Calculated properties

Compound  Case  Method  Remark  Result
gaseous SiI(NMe2)3⁻  doublet, anion of: tris(dimethylamino)iodosilane  ωB97X-D3(BJ)  the ion is at best metastable  largest ∠N–Si–N 108 °
the aqueous cleavage of the Ge-H bond of GeH(GeH3)2-H (a cluster model of germanium) by OH⁻ with N(CH3)4⁺  3 further explicit waters, etchant at 1 mol/L, its parts already together, direct path with no adduct  ωB97M-V/SMD//B3LYP-D4  this method missed its lab check; in ωB97M-V/SMD it lies below a neighboring minimum, so is no barrier from that side  free energy of the hydrogen-transfer transition state TS2 with respect to the isolated reactants at 25 °C 108.3 kJ/mol